Mo(NH₂)(CO)₄ adsorbed on the Mo/N-terminated (001) surface of β-Mo₂N by r2SCAN+rVV10//rev-vdW-DF2 (remark: the same calculation in rev-vdW-DF2 missed its lab check; a ligand is bound by another atom than usual) -> formation energy w.r.t. Mo(s) + CH₄(g) + H₂O(g) + NH₃(g) + H₂(g) 3.93 eV
rutile O₂Ti, Os replacing Ti (Os_Ti), net spin 2 μB at charge +2 and 3 μB at charge +1 by HSE06 (remark: depends on the cell's size; such barriers missed their lab check, and real ones can be far lower) -> height of the crossing point above the initial-state minimum in the configuration coordinate diagram, electron capture at q = +2 0.42 eV, E_b (Marcus), electron capture, q = +2 0.49 eV
amorphous-phase Ga₂O₃, O atom (bonded to 3 Ga; 3.14 Å from the defect) at interstitial H (charge -1; as a hydroxyl; nearest metals Ga at 2.4 Å, Ga at 2.5 Å, Ga at 2.7 Å, Ga at 2.7 Å and Ga at 2.8 Å) by LAK on r2SCAN geometries (remark: such values missed their lab check; a learned potential made the glass; metals trap two of the electrons) -> nuclear quadrupole coupling constant C_Q of ¹⁷O 5.40 MHz
amorphous multicomponent oxide with In, Ga and Zn cations in a mole ratio of 2:3:1, O atom (bonded to 2 Ga and 1 Zn; 3.09 Å from the defect) at an O vacancy (charge +2; the missing O was bonded to 1 In and 2 Ga; nearest metals Ga at 2.0 Å, In at 2.0 Å, Ga at 3.0 Å, Ga at 3.1 Å and Ga at 3.5 Å) by r2SCAN (remark: not checked against measurements; a learned potential made the glass; without the cell's charged background, about 0.2 eV higher per unit of positive charge; with the core hole its sign may differ) -> initial-state contribution to the O 1s binding energy shift from the average over O atoms in the defect-free film 0.36 eV, ΔE_B(O 1s, initial state) with respect to the same site in the defect-free cell 0.07 eV
SiO2 on Si3N4, added Si atom (bonded to 1 H at 1.45 Å, 2 N at 1.71 Å and 1 Si at 2.29 Å; 5.8 Å into the amorphous Si3N4 from the interface) at interstitial Si (charge -2; 5.8 Å into the amorphous Si3N4 from the interface) in a stack by PBEsol ΔSCF on HSE06 geometries (remark: atoms' shifts narrowly missed their lab check; one small model of the interface; includes a wider rearrangement of the stack; a bond of the stack has broken; the frozen core made Si's shifts 12% too large in test molecules) -> Si 2p binding energy shift relative to the average inside the defect-free amorphous Si₃N₄ -2.32 eV, initial-state (IS) core-level shift ΔE_IS of Si 2p, with the mean binding energy inside the defect-free amorphous Si₃N₄ taken as zero -2.11 eV, Si 2p binding energy shift arising from final-state effects, relative to the average line inside the amorphous Si₃N₄ in the absence of the defect -0.21 eV
single-silanol-terminated (101) surface of α-cristobalite SiO₂ with a hydroxyl density of 4.9 nm⁻², etch step (*NH)2(*O)SiF + HF(g) + H2O(g) → (*NH)2SiF2 + *OH + H2O(g) (HF breaking the Si-O back bond, with H2O as the proton's relay; NH in place of two of the site's O neighbours), 1.63 nm² cell by transition-state theory on HSE06-D3(BJ)//r2SCAN+rVV10 with a CCSD(T) cluster correction (remark: r2SCAN+rVV10 missed its lab check on barriers; a lower path may exist) -> base-10 logarithm of the first-order rate constant in s⁻¹ for reaction of the adsorbed reactant at 25 °C -22.3, base-10 logarithm of the first-order rate constant in s⁻¹ for reaction of the adsorbed reactant at 250 °C -8.0, base-10 logarithm of the first-order rate constant in s⁻¹ for reaction of the adsorbed reactant at 600 °C -0.5
hexagonal GaN, Al-Be pair (Al_Ga–Be_Ga), charge 0, spin 1/2, about Cs symmetry, nucleus: Ga with 4 N at 1.94 to 1.95 Å, 4.39 Å from the atom with the most spin, mean of 2 alike by PBEsol on HSE06 geometries (remark: the isotropic part lacks core polarization) -> Fermi contact term for ⁶⁹Ga -9.03 MHz, anisotropic part (A∥ − a_iso)/2 of the ⁶⁹Ga hyperfine interaction 0.88 MHz
SiO2 on Si(001), O atom (bonded to 2 Si at 1.60 to 1.63 Å with an angle of 158°; 3.5 Å from the defect's centre; 1.0 Å into the Si from the interface) at a Si dangling bond (backed by three Si, a model of the Pb1 centre) with added O (charge 0; spin moment 1 μB; 0.6 Å into the Si from the interface) in a stack by PBEsol ΔSCF on HSE06 geometries (remark: atoms' shifts narrowly missed their lab check; one small model of the interface; the defect has rebonded away from its first site; includes this model's interface dipole) -> initial-state (IS) core-level shift ΔE_IS of O 1s, with the mean binding energy inside the defect-free amorphous SiO₂ taken as zero -0.12 eV, O 1s binding energy shift arising from final-state effects, relative to the average line inside the amorphous SiO₂ in the absence of the defect -1.35 eV